DFT results

clean Si(001) 2×1 surface, four-dimer cell, neutral Al atom on Si's site, 1.18 nm² simulation cell | rev-vdW-DF2//r2SCAN+rVV10 (remark: r2SCAN+rVV10 missed its lab check; may include the trapping of the dopant's carrier) | segregation energy from the ninth atomic layer to the sixth atomic layer (negative if favourable) 0.08 eV
clean silicon (001) 2×1 surface under an equibiaxial in-plane strain of +3.0%, neutral Ge atom on Si's site, 2.51 nm² simulation cell | HSE06-D3(BJ)//r2SCAN+rVV10 (remark: r2SCAN+rVV10 missed its lab check) | segregation energy from the ninth atomic layer to the sixth atomic layer (negative if favourable) 0.00 eV
clean Si(001)-(2×1) surface, neutral P atom on Si's site, 2.36 nm² simulation cell | r2SCAN+rVV10 (remark: this method missed its lab check) | segregation energy from the ninth atomic layer to the sixth atomic layer (negative if favourable) -0.13 eV
H-terminated Si(001)-(2×1), neutral C atom on Si's site, 2.36 nm² simulation cell | HSE06-D3(BJ)//r2SCAN+rVV10 (remark: r2SCAN+rVV10 missed its lab check) | segregation energy from the ninth atomic layer to the sixth atomic layer (negative if favourable) -0.03 eV